Calculated properties

According to G0W0 from r²SCAN, scandium indium telluride (ScInTe3) (Cmc21, orthorhombic) has a G₀W₀ onset energy for fast impact ionization by hot electrons of 4.25 eV, a calculated Eg (G0W0, as used in the ionization rates) of 1.48 eV, an onset energy of fast impact ionization for holes (G0W0) of 3.9 eV and a hot-electron lifetime 15 eV above the conduction band edge (G0W0) of 0.47 fs.

At the DD-RSH-CAM with spin-orbit coupling level, MgSiSbP (I212121, orthorhombic) shows a calculated lowest direct band-to-band transition energy minus band gap in DD-RSH-CAM of 0.00 eV.

According to r2SCAN, LuZnAsO (P4/nmm, tetragonal) has an E_form of -1.96 eV atom⁻¹.

At the strained cells' levels (r²SCAN, without spin-orbit coupling) level, ferrielectric CuInP2S6 shows an electron deformation potential of 3.9 eV.

According to r²SCAN+rVV10, potassium mercury telluride (K5Hg2Te5) (C2/m, monoclinic) has a calculated VBM–CBM gap of 0.00 eV.

According to r²SCAN0, pyrochlore Y2Hf2O7 (Fd-3m, cubic) has a static εr of 30.3.

At the r2SCAN level, the Sc-Ga compound ScGa (Cmcm, orthorhombic) (remark: the magnetic order is undecided) shows a site magnetic moment (max.) of 0.10 Bohr magnetons, a saturation magnetization of 0.06 T, a magnitude of the spin polarisation of the Fermi-level density of states of 24 % and a ferromagnetic stabilization energy relative to the lowest competing magnetic order of 2 meV per magnetic atom.

According to Boltzmann equation in r²SCAN, alpha-SrSiO3 has a ratio of coherence conductivity κc to total lattice thermal conductivity κL at 300 K (BTE with the r2SCAN functional) of 11.35 %, a ratio of the largest to the smallest principal lattice thermal conductivity at 300 K calculated with r2SCAN of 1.41, a κ_lat along the lowest-conductivity axis (T = 300 K, r²SCAN) of 2.63 W/m·K, a r2SCAN average phonon linewidth-to-frequency ratio at 300 K of 2.2 % and an average κL at 300 K (BTE, r2SCAN) of 3.00 W/m·K.

At the r2SCAN level, ScNbO4 (Cmmm) shows a shear modulus of 98 GPa and a Young's modulus (Y) of 253 GPa.

At the Boltzmann equation in r²SCAN+rVV10, with S's mass set to 127.6 level, chalcopyrite CuAlS2 (temperature: 300, mass of: S, mass: 127.6) shows a share of κ_lat due to interband phonon tunnelling at 300 K (r2SCAN, Boltzmann equation, mass substitution on one element) of 1.20 %, a relative weight of four-phonon processes in the scattering of heat-conducting phonons at 300 K after changing the mass of one atomic species (r2SCAN Boltzmann transport) of 18.4 %, a Λ50 at 300 K (phonon BTE, r2SCAN, mass of one element changed) of 133.1 nm, an a-axis lattice thermal conductivity κ_lat at 300 K with mass substitution on one element (r2SCAN, phonon BTE) of 9.79 W/m·K, a κL along b at 300 K (r2SCAN, phonon BTE, modified mass for one element) of 9.79 W/m·K and a phonon thermal conductivity in the c direction at 300 K from the BTE with r2SCAN force constants and one element assigned a different mass of 9.87 W/m·K.

At the HSE06 level, lithium titanium oxide (Li8TiO6) (P63cm, hexagonal) shows a calculated VBM–CBM gap of 5.96 eV.

At the r2SCAN level, iridium indium boride (Ir2InB2) (I4/mmm, tetragonal) shows an E_form of -0.24 eV atom⁻¹.

At the G0W0 from r²SCAN level, calcium zirconium oxide (Ca6ZrO8) (Fm-3m, cubic) (start: r²SCAN) shows a minimum over k of Ec(k) − Ev(k) in r2SCAN-based G0W0 of 6.88 eV and a minimum direct gap minus fundamental gap from G0W0 on top of r2SCAN of 0.00 eV.

At the derived from AMSET without the carriers' screening of phonons (r²SCAN's bands fitted to HSE06's, with spin-orbit coupling), and from the phonons' Boltzmann equation (r²SCAN) level, Hg2GeSiP4 (I-4) shows a ZT_max (p-type, T = 300 K, calculated κph) of 0.131.

At the HSE06, with a whole hole level, beta-TaON (P21/c) (element: N, hole: whole) shows a first inflection point of the N K-edge (HSE06) of 396.8 eV, a HSE06 position of the first N K-edge XANES peak of 399.15 eV, a X-ray absorption cross-section at the first maximum of the nitrogen K edge calculated with HSE06 of 0.965 Mb and a HSE06 N K-edge XANES main peak position of 401.3 eV.

According to Boltzmann equation in r²SCAN+U, Cu5O2(AsO4)2 (P-1, triclinic) has a κC/(κP + κC) at T = 300 K (r2SCAN+U phonon BTE) of 18.00 % and a r2SCAN+U average phonon linewidth-to-frequency ratio at 300 K of 4.0 %.

At the time-dependent r²SCAN level, Ag2FeGeS4 (Pmn21, orthorhombic) shows an energy loss at the strongest EEL peak by time-dependent density functional theory of 18.8 eV.

According to r²SCAN+DMFT at 600 K with a fixed double counting, FeCo5Ga4 (R-3m) (double counting: fixed, bands: r2scan, kelvin: 600) (remark: sensitive to the assumed scattering) has a thermoelectric power factor S²σ of the paramagnetic phase at 600 K from DMFT of 5.3 μW/(cm K²).

At the the Boltzmann equation for a metal (r²SCAN, scaled by Ziman's formula, with PBEsol's spin-orbit correction) level, bismuth scandium telluride (BiSc3Te2) (Cmcm, orthorhombic) (spin-orbit: if heavy) shows a ρph(77 K) from Ziman's formula (r2SCAN, with any SOC correction) of 4.64 μΩ·cm.

At the HSE06 level, AgGa3As2Se2 (P-4m2, tetragonal) shows a calculated minimum vertical gap between the valence and conduction bands of 0.91 eV, a calculated density of 5.39 g/cc and an energy relative to competing phases of 17 meV per atom.

At the DD-r²SCANH level, rhombohedral Al4C3 (R-3m) shows a calculated VBM–CBM gap of 2.46 eV. When it is measured, the band gap is 2.0 eV (approximate value).

According to r2SCAN, a (130) slab of CrB-type MnB has a surface energy γ of 3.01 J/m².

According to Boltzmann equation in PET-MAD, on a structure that the potential relaxed and DFT didn't, MgSe (P63mc) (temperature: 300) has a mean lattice thermal conductivity κL at 300 K (BTE, machine learning potential) of 22.50 W/m·K, a lattice thermal conductivity along the most conductive direction at 300 K from the Boltzmann transport equation with a machine-learned potential of 23.95 W/m·K, a smallest principal value of the MLIP-based BTE lattice thermal conductivity tensor at 300 K of 21.78 W/m·K, an anisotropy factor κ_lat(max)/κ_lat(min) at T = 300 K from the BTE with MLIP force constants of 1.10, an isotropic average of κl at 300 K in the absence of isotopic disorder (MLFF-based Boltzmann transport calculation) of 24.63 W/m·K and a mean relative phonon linewidth at 300 K (BTE, machine-learning potential) of 0.74 %.

According to strained cells' stresses (r²SCAN+rVV10), Al2SbAs (I-42d, tetragonal) has a longitudinal modulus M passed to AMSET of 117 GPa.